crystal; symmetry; system; functional; remark; result
Ca3MgGe4O12; Pm; -; PBEsol; -; "density 5.117 g/cm^3; average nearest-neighbor distance 1.972 Å; unit-cell edge length a 5.196 Å; cell length b 7.422 Å; c-axis length 5.277 Å; ∠(a, c) of the conventional cell 90.22 degrees"
Pd2AuCuSn4; P-3m1; -; PBEsol; without LO-TO splitting; highest-frequency Γ mode without LO–TO splitting 221 1/cm
Ba4CuNiF12; C2/m; -; HSE06; -; maximum local spin moment 1.779 μ_B
Sc5Cu4Al; P4/mmm; +4.5% strain applied along the [100] axis; HSE06; -; "average DOS within approximately ±0.2 eV of the Fermi level 0.545 states/eV per atom; strain-induced change in total energy 8.543 meV per atom; applied uniaxial stress (σ > 0 for tension) 3.135 GPa"
ZrPtAl; P-62m; -1% strain applied along the [1-100] axis; r²SCAN; -; "strain-induced change in total energy 0.659 meV per atom; applied uniaxial stress (σ > 0 for tension) -0.994 GPa"
NpBr4; I41/amd; (100)-plane biaxial strain: +0.75%; PBEsol; doubtful; "average DOS within approximately ±0.2 eV of the Fermi level 1.504 states/eV per atom; DOS spin polarization near EF 100 %"
Ti2NbAl5; I4/mmm; -; HSE06; -; average DOS within approximately ±0.2 eV of the Fermi level 0.391 states/eV per atom
NiCuAl2; Cmme; -; PET-OMat-S (machine-learned potential); -; "shear modulus (VRH average) 34.43 GPa; isotropic Young's modulus in the Voigt–Reuss–Hill (VRH) scheme 95.10 GPa; VRH Poisson's ratio 0.381; longitudinal wave speed cL in a polycrystal 5.588 km s⁻¹; vt (polycrystal) 2.450 km s⁻¹; Debye temperature ΘD from the average sound velocity 352.5 K"
Ni2AuIn4; R-3m; -; r²SCAN; -; mean atomic volume 19.7 A^3/atom
PbMgSe2; Pmmn; strained +4.5% in shear between [010] and [100]; r²SCAN; -; calculated band gap 1.24 eV
C8H2Cl4O4; C2/m; pressure: 1.5 GPa; GW (G0W0 from PBEsol); -; calculated direct gap Eg,dir 5.622 eV
Pt3ZrTeSe7; P3m1; +3% strain applied along the [11-20] axis; rev-vdW-DF2; -; mean atomic volume 22.7 A^3/atom
ZrTaSnTe6; Cm; -; HSE06; doubtful: it includes the strain energy of another functional's geometry; formation energy from the elements -0.53 eV atom⁻¹
BaAu2Bi2; P21/m; -; r²SCAN; -; mean first-shell distance ⟨R⟩ for the Bi site 2.929 Å
LaLiCdAs2; P3m1; biaxially strained by +1.5% in the (0001) plane, cell otherwise fixed; SCAN; -; calculated direct gap Eg,dir 1.148 eV
HfTiZr2Co2Si6; Cm; -; PBEsol; -; calculated band gap 0.00 eV